Calculated properties

According to DFT (PBEsol), monoclinic Rb3Hg4Bi2 (space group C2/m, #12) has an excess of the DOS just below E_F over the DOS just above E_F of -21.5 % and a smaller of the densities of states just below and just above the Fermi level of 0.10 per eV per atom.